DFT results

wurtzite GaN (space group P6₃mc), sodium substituting for gallium (Na_Ga), charge -1, Cs but nearly C3v symmetry, local vibrational mode: the 8th highest of 8, mostly of atoms other than the defect's Na, in a phonon gap
functional: DFT (r2SCAN)
remark: its lab check passed, but had no case like this; a nearby empty level may soften the modes too much
isotopic shift in harmonic frequency on replacing ¹⁴N with ¹⁵N at a site 2.22 Å from the defect's Na: -11.6 cm^-1